Within r2SCAN, an O atom (bonded to 2 Ga and 2 Zn; 3.20 Å from the defect) at an O vacancy holding two H (charge 0; as two H on metals; the missing O was bonded to 1 In, 1 Ga and 2 Zn; nearest metals Ga at 1.8 Å, Zn at 2.0 Å, In at 2.2 Å, Zn at 2.3 Å and In at 3.6 Å) in InGaZnO$_4$ quenched into the amorphous state at 270 K ps⁻¹ (remark: not checked against measurements; a learned potential made the glass; with the core hole its sign may differ) is found to have an initial-state O 1s core-level shift (CLS) from the mean O binding energy in the defect-free film of 0.23 eV and a defect-induced initial-state shift in the O 1s binding energy of the same atom of -0.01 eV.